HSE06 predicts that monoclinic (P21/c) HfO2 with Ba on 9.38% of the cation sites and compensating vacancies on 4.69% of the O sites (stress-free, one quasi-random Hf29Ba3O61 cell) has a mean static permittivity (at fixed strain) of 18.4, a lowest principal static permittivity (at fixed strain) of 15.8, a middle principal static permittivity (at fixed strain) of 18.8 and a highest principal static permittivity (at fixed strain) of 20.8. ωB97M-V//ωB97X-D3(BJ) predicts that the gas-phase ion-pair formation e⁻ + Ta(OMe)4 → Ta(OMe)3⁺ + OCH3⁻ + e⁻ (remark: not checked against measurements) has a thermochemical threshold energy at 0 K of 8.06 eV. PBE0-D3(BJ)/SMD//B3LYP-D4 predicts that the aqueous reaction S(O)2(OH)(OOH) + Si(OH)2(SiH3)2 → H2SO4 + Si(OH)2(SiH3)(OSiH3) (undissociated molecules at 1 mol/L in pure water, no explicit solvent) (remark: checked against only a few measurements) has a Gibbs energy of reaction at 25 °C of -541.2 kJ/mol. LC-ωPBE-D3(BJ)/SMD//B3LYP-D4 with no outer waters gives the aqueous conversion of [Hg(C2H8N2)(H2O)3]²⁺ (distorted square pyramidal, singlet, ligand bound by 2 amine N) to [Hg(C2H9N2)(OH)(H2O)]²⁺ (T-shaped, singlet, ligand bound by 1 amine N, protonated at amine N) (balanced by liquid water; ligand, in any protonation state: ethylenediamine) (remark: not checked against measurements) a standard Gibbs energy change at 25 °C of -19.3 kJ/mol. r²SCAN gives an O atom (bonded to 2 In and 1 Zn; 3.73 Å from the defect) at interstitial H (charge -1; as a hydroxyl; nearest metals Zn at 2.3 Å, Zn at 2.6 Å, Zn at 2.6 Å, In at 2.7 Å and Zn at 2.9 Å) in amorphous InGaZnO4 (cooled at 3 K/ps) (remark: not checked against measurements; a learned potential made the glass; metals trap two of the electrons, and in HSE06 such forms are almost never as stable as charge +1; includes a lasting rearrangement of the glass; without the cell's charged background, about 0.2 eV higher per unit of positive charge; with the core hole its sign may differ) an initial-state O 1s binding-energy shift (relative to its element's mean in the defect-free film) of -0.45 eV and an initial-state O 1s binding-energy shift (relative to the same atom without the defect) of 0.35 eV. r²SCAN predicts that C at the Mo(110)/TaN(0001) coincidence interface with Ta-terminated WC-type TaN (area per solute 1.05 nm², supercell with 15:14 surface cells, rotation angle 0.4°, in-plane strains in TaN of 1.4% and -0.7%) (remark: this method missed its lab check; an idealized interface, with no sites tried inside the TaN; the host has moments that may be an artifact) has a Rice-Wang change in the work of separation per solute atom (negative if embrittling) (solute on the TaN fracture surface) of 0.19 eV and a change in the work of separation per area (solute on the TaN fracture surface) of 0.03 J/m². PBEsol predicts that the Cl_Ni substitution at the CSL Σ9 (221)[1-10] symmetric tilt boundary in NiAl (CsCl structure) (0.74 nm² per solute atom) (remark: not checked against measurements) has a segregation energy from a substitutional site in bulk NiAl (negative if bound) (most stable site) of -0.90 eV. scalar-relativistic CCSD(T) gives an isolated pair of neutral Sc and Fe atoms (lowest electronic state found, relative to the separate atoms) (remark: not checked against measurements) an interaction energy (0.25 Å apart) of 6326.6 eV, an interaction energy (0.3 Å apart) of 4056.9 eV, an interaction energy (0.35 Å apart) of 2715.8 eV, an interaction energy (0.4 Å apart) of 1899.9 eV, an interaction energy (0.45 Å apart) of 1383.0 eV and an interaction energy (0.5 Å apart) of 1026.0 eV.